Q: What does LC-ωPBE-D3(BJ)/SMD//B3LYP-D4 give for Si–H bond scission by OH⁻(aq) in the SiGe model cluster Si(GeH3)2F–H (plus 3 explicit H2O, etchant conc. 1 M, proceeding associatively) (remark: this method missed its lab check; the change with temperature is unreliable)?
A: The common logarithm of the transition-state theory (TST) rate per bond per second in 1 molar etchant at 80 °C is 4.4.

Task: estimate the r2SCAN + T-matrix and Boltzmann transport result for Co at a substitutional site in Si-I (electrically neutral, paramagnetic with 1 unpaired e⁻) (remark: this method missed its lab check; leaves out scattering by the defect's spin or reorientation; rough, as its electronic state depends on the k-points).
Answer: κ_ph (T = 300 K, n_def = 1 × 10¹⁷ cm⁻³) 161 W/m·K, lattice thermal conductivity κ_L (300 K, 1e18 defects/cm³) 144 W/m·K, κ_ph (T = 300 K, n_def = 1 × 10¹⁹ cm⁻³) 103 W/m·K and κ_latt(300 K) at a defect concentration of 1×10²⁰ cm⁻³ 43.5 W/m·K

Q: What does rev-vdW-DF2 give for SiBr2N(CH3)2(ads) → N(CH3)2(ads) + SiBr2(ads) on Mo3Si(110) with Si termination (remark: this method missed its lab check)?
A: The activation barrier relative to the adsorbed reactant is 0.60 eV.

Q: What does r2SCAN on HSE06 geometries give for B on Mg's site in MgO [Fm-3m] (charge 0, spin 1/2, about C3v symmetry, nucleus: Mg with 6 O at 2.05 to 2.38 Å, 3.89 Å from the atom with the most spin, mean of 3 alike)?
A: The C_Q(²⁵Mg) is 7.98 MHz and the spin-up minus spin-down electron count in the atom's Voronoi cell is 0.006 electrons.